First-principles data

With HISS, we obtain for interstitial H in amorphous In-Ga-O with an In/Ga atomic ratio of 1/1 (averaged over samples, EF at the CBM, relative to ½H2) (remark: a learned potential made the glass; the activation energy is too high, to judge by measurements) a combined formation (lowest) and long-range migration energy, E_f + Eb, in the +1 charge state of 0.74 eV. Calculations on the reaction O-SiMe2(NMe2)* + N2O → O-SiMe(NMe2)(OMe)* + N2 (oxidant's insertion; following O-H* + SiMe2(NMe2)2 → O-SiMe2(NMe2)* + HNMe2; the grafted Si is bonded to one O of the surface) on α-cristobalite SiO2(101) with 4.9 single silanols per nm² (1.63 nm² cell) with r2SCAN+rVV10 yield a TS distance between the Si and O atoms that become bonded of 1.88 Å, a TS distance between the C and O atoms that become bonded of 2.15 Å, a R(Si-C) in the transition-state geometry, bond broken of 2.00 Å, a R(O-N) in the transition-state geometry, bond broken of 1.53 Å and a lower bound on the imaginary frequency of the transition state of 797 cm-1. Calculations on a full inhibitor layer of p-toluidine (bound by toluidine → C7H8N* + ½ H2) on bare Mo(110) (1.54 nm² cell, 2.0 molecules per nm²) with rev-vdW-DF2//r2SCAN+rVV10 (remark: r2SCAN+rVV10 missed its lab check on layers' densities and losses) yield a reaction energy per molecule, averaged over the layer of -2.86 eV and a reaction energy for re-adsorption of the most weakly bound molecule of -2.15 eV. With B2GP-PLYP-D3(BJ)//ωB97X-D3(BJ), we obtain for the ionizing collision of an electron with a free AlOI molecule producing AlO + I⁺ + 2e (remark: not checked against measurements) a minimum energy thermochemically required for the reaction at 0 K of 13.44 eV.